Calculated properties

Task: estimate the optB86b-vdW result for GaAl5PAs5 [P3m1] (+1.2% biaxial strain in the (0001) plane).
Answer: calculated minimum direct energy gap 1.132 eV

Task: estimate the GW (G₀W₀@HSE06) result for K2SrMgP2 [P-4m2] (cell parameters taken from K2CaMgP2).
Answer: calculated minimum direct energy gap 2.571 eV

Task: estimate the HSE06 result for inverse spinel Mg2TiO4 [Imma].
Answer: calculated minimum direct energy gap 4.444 eV and E − E(Fd-3m) 19.91 meV/atom

Q: What does HSE06 give for HgBe2S2Se [R3m]?
A: The calculated minimum direct energy gap is 1.231 eV.

Task: estimate the r2SCAN+D3(BJ)-ATM+SOC result for RbCdCl3 [P6_3/mmc] (-1.5% biaxial strain parallel to (10-10)).
Answer: calculated minimum direct energy gap 4.206 eV

Task: estimate the PBEsol result for Zr3Si4C7 [R3m].
Answer: calculated minimum direct energy gap 0.821 eV

Task: estimate the HSE06 result for Na2LiTlI4 [Cmmm] (+1% biaxial strain in the (010) plane).
Answer: calculated minimum direct energy gap 4.103 eV

Task: estimate the r2SCAN+rVV10 result for NaCd2GaO4 [I-42m] (cell parameters taken from AgCd2GaO4).
Answer: calculated minimum direct energy gap 1.397 eV

Task: estimate the MN12-SX result for Sr2Ca2Bi2S [I4/mmm] (-4.5% axial strain along [001] at fixed cross-section).
Answer: calculated minimum direct energy gap 1.611 eV

Task: estimate the mBJ result for LiLuNiSn [F-43m] (+1% biaxial strain parallel to (001)).
Answer: calculated minimum direct energy gap 0.796 eV

Task: estimate the HSE06 result for In4PAsSb2 [P-4m2].
Answer: calculated minimum direct energy gap 0.261 eV

Q: What does HISS give for AgMgSbO4 [I-4]?
A: The calculated minimum direct energy gap is 3.855 eV.

Task: estimate the HSE06 result for ScCu3Ga2O6 [P-3m1] (cell parameters taken from ScCu3In2O6).
Answer: calculated minimum direct energy gap 2.593 eV

Q: What does GW (G₀W₀@r2SCAN) give for Li2MgI4 [C2/m]?
A: The calculated minimum direct energy gap is 5.406 eV.

Task: estimate the BEEF-vdW result for Pb3SnTe4 [R-3m].
Answer: calculated minimum direct energy gap 0.672 eV

Q: What does rSCAN give for cubic Mg2Si (+2% biaxial strain parallel to (111))?
A: The calculated minimum direct energy gap is 1.984 eV.
Experimentally, unstrained Mg2Si (Fm-3m) has a smallest direct gap of 2.17 eV.